Ta4NbC5 (space group C2/m), (100) surface, 13.7 Å film by PET-OMAD-S (machine-learned potential) → surface energy 3.68 J/m²
(100) Ti$_{2}$CO$_{2}$ surface (space group I$\bar{4}$m2, tetragonal), film thickness 6.5 Å by DFT-PBEsol → surface energy 0.02 J/m²
CrTiZrN3 (space group Imm2), (010) surface, 8.8 Å film by DFT-PBE → surface energy 1.04 J/m²
Hf2ZrCN2 (space group Imm2), (010) surface, 4.5 Å film by DFT-PBE (remark: doubtful: it includes the strain energy of another functional's geometry) → surface energy 1.66 J/m²
(11$\bar{2}$0) CuTiO$_{2}$ surface (space group R$\bar{3}$m, rhombohedral), film thickness 5.8 Å by DFT-PBE → surface energy 1.03 J/m²
NiPt (space group P-6m2), (11-20) surface, 6.7 Å film by vdW-DF-cx (remark: doubtful: it includes the strain energy of another functional's geometry) → surface energy 2.61 J/m²
CuV$_{2}$O$_{6}$ (copper metavanadate) (space group P$\bar{1}$, triclinic), (100)-oriented surface, film thickness 3.5 Å by DFT-PBEsol → surface energy 0.29 J/m²
Ta2Mo2CN (space group I-4m2), (100) surface, 8.7 Å film by SevenNet-l3i5 (machine-learned potential) → surface energy 1.97 J/m²
(100) TaVO$_{5}$ surface (space group Pmn2$_{1}$, orthorhombic), film thickness 5.6 Å by DFT-r2SCAN → surface energy 0.65 J/m²
(001) MgNiTe$_{4}$ surface (space group P2$_{1}$/c, monoclinic), film thickness 13.4 Å by PET-OMat-S (machine-learned potential) → surface energy 0.18 J/m²
(0001) HfNi$_{3}$ surface (space group R$\bar{3}$m, rhombohedral), film thickness 19.0 Å by DFT-r2SCAN → surface energy 2.37 J/m²
(11$\bar{2}$0) SnGeSSe surface (space group R3m, rhombohedral), film thickness 4.0 Å by DFT (LDA) (remark: doubtful: it includes the strain energy of another functional's geometry) → surface energy 0.34 J/m²
(001) Hf$_{2}$Au surface (space group I4/mmm, tetragonal), film thickness 17.6 Å by PET-OMat-S (machine-learned potential) → surface energy 2.34 J/m²
(001) rock-salt silver(I) chloride surface, film thickness 8.2 Å by PET-OMAD-S (machine-learned potential) → surface energy 0.19 J/m²
(100) NiCu$_{6}$ surface (space group C2/m, monoclinic), film thickness 8.4 Å by EAM (force field) → surface energy 2.22 J/m²
(100) TaNbN surface (space group P4/nmm, tetragonal), film thickness 4.7 Å by DFT-PBE → surface energy 2.41 J/m²
(11$\bar{2}$0) Ti$_{2}$TaW$_{3}$ surface (space group P3m1, trigonal), film thickness 4.5 Å by DFT-PBEsol → surface energy 2.78 J/m²
(11$\bar{2}$0) CuPt-type InAlP$_{2}$ surface, film thickness 4.0 Å by PBE+D3(BJ) (remark: doubtful: it includes the strain energy of another functional's geometry) → surface energy 0.82 J/m²
(100) FeCo$_{2}$Ni$_{2}$ surface (space group C2/m, monoclinic), film thickness 14.2 Å by DFT-PBEsol → surface energy 2.89 J/m²
(010) MgZnO$_{2}$ surface (space group C2/m, monoclinic), film thickness 6.0 Å by PET-OMAD-S (machine-learned potential) → surface energy 1.83 J/m²
(100) SnGeO$_{4}$ surface (space group Cmmm, orthorhombic), film thickness 12.9 Å by DFT (LDA) (remark: doubtful: it includes the strain energy of another functional's geometry) → surface energy 1.40 J/m²
(010) NbW surface (space group Cmmm, orthorhombic), film thickness 11.2 Å by PET-MAD-S 1.6 (machine-learned potential) → surface energy 2.80 J/m²
(11$\bar{2}$0) SrFCl surface (space group P6$_{3}$/mmc, hexagonal), film thickness 6.2 Å by PBE+D3 (remark: doubtful: it includes the strain energy of another functional's geometry) → surface energy 0.80 J/m²
(11$\bar{2}$0) Hg$_{4}$ZnS$_{5}$ surface (space group R3m, rhombohedral), film thickness 8.3 Å by DFT (LDA) (remark: doubtful: it includes the strain energy of another functional's geometry) → surface energy 0.34 J/m²
(11$\bar{2}$0) Hg$_{2}$SSe surface (space group P3m1, trigonal), film thickness 4.2 Å by PET-OMAD-S (machine-learned potential) → surface energy 0.14 J/m²
(100) InAl$_{4}$P$_{3}$As$_{2}$ surface (space group Imm2, orthorhombic), film thickness 4.0 Å by DFT-PBEsol → surface energy 0.69 J/m²
(001) B20 cobalt monosilicide surface, film thickness 8.8 Å by DFT-r2SCAN (remark: doubtful: it includes the strain energy of another functional's geometry) → surface energy 2.08 J/m²
(11$\bar{2}$0) GaAlN$_{2}$ surface (space group P3m1, trigonal), film thickness 6.3 Å by DFT-PBE (remark: doubtful: it includes the strain energy of another functional's geometry) → surface energy 2.00 J/m²
Hf2TiC3 (space group Immm), (010) surface, 6.8 Å film by SevenNet-l3i5 (machine-learned potential) → surface energy 2.03 J/m²
Ni (nickel), (001)-oriented surface, film thickness 8.7 Å by EAM (force field) → surface energy 1.88 J/m² [lab value: Ni (Fm-3m): mean surface energy = 1.9 J/m² (solid-vapour, near melting point)]
HfTiO4 (space group P2/c), (001) surface, 7.7 Å film by DFT-PBE → surface energy 1.06 J/m²
(11$\bar{2}$0) In$_{2}$NP surface (space group P3m1, trigonal), film thickness 9.7 Å by PET-MAD-S 1.6 (machine-learned potential) → surface energy 0.49 J/m²